Calculated properties

- (110)-oriented Al3Ir2 surface (space group No. 139): r²SCAN surface formation energy 1.05 J/m²
- (221)-oriented Al2PtLi surface (space group No. 225): r²SCAN surface formation energy 1.32 J/m²
- (103)-oriented Pb2TlBr5 surface (space group No. 140): r2SCAN+rVV10 surface formation energy 0.27 J/m²
- (11-1)-oriented V2NiO6 surface (space group No. 14): r²SCAN surface formation energy 0.65 J/m²